Simulation summary

## monoclinic HfO<sub>2</sub> (P2<sub>1</sub>/c), Lu<sub>Hf</sub>–Si<sub>Hf</sub> complex, charge state -1, C1 symmetry
PBEsol at r²SCAN's lattice results
mean Si–O distance (defect Si to 3 O neighbours): 1.674 Å